Fe<sub>4</sub>Li<sub>4</sub>GeAs<sub>3</sub> (P4mm) / r²SCAN / magnetic moment per atom 0.00 μ_B/atom